First-principles data

| Compound | Space group | System | Theory | Remark | Result |
|---|---|---|---|---|---|
| baddeleyite (zirconium oxide) | - | complex of Ca incorporated on the Zr sublattice and Cl incorporated on the O sublattice, charge 0, spin 1/2, on the O site with 3 Zr at a mean 2.09 Å, about C1 symmetry, nucleus: Zr with 7 O at 2.07 to 2.29 Å and 1 Cl at 2.87 Å, 2.13 Å from the atom with the most spin | DFT-HSE06 | this charge is never the stable one | e²qQ/h (⁹¹Zr) -24.6 MHz; electric field gradient asymmetry parameter 0.54; net spin within the atom's Voronoi cell -0.011 electrons; s-orbital spin population in the atom's PAW sphere -0.002 electrons; p-projected spin magnetization within the atom's PAW sphere -0.001 electrons; Nd↑ − Nd↓ in the atom's PAW sphere -0.009 electrons |
| HfZrO4 | Pc | Ta on Hf's site, polar orthorhombic phase, Hf and Zr in alternate (001) planes, charge 0, spin 1/2, about C1 symmetry, nucleus: Zr with 7 O at 2.04 to 2.26 Å, 3.46 Å from the atom with the most spin | DFT-HSE06 | not checked against measurements | e²qQ/h (⁹¹Zr) 18.4 MHz; electric field gradient asymmetry parameter 0.80 |